Sr3CoC3P2N (Pm) by SevenNet-l3i5 (machine-learned potential) -> alloy formation enthalpy from the P63/m parent compounds Sr3CoC3N3 and Sr3CoC3P3 2.731 meV atom⁻¹